First-principles data

crystal & system & functional & remark & activation barrier (from the adsorbed state) [eV] \\
\hline
hydroxylated monoclinic ZrO2(-111), with 4.5 bridging OH per nm² & reaction HfCpCl3 → Hf(C5H5)Cl2* + Cl* (HfCpCl3 = trichloro(cyclopentadienyl)hafnium), 1.33 nm² cell & r2SCAN+rVV10 & this method missed its lab check on barriers; includes a rearrangement of the surface & 0.79 \\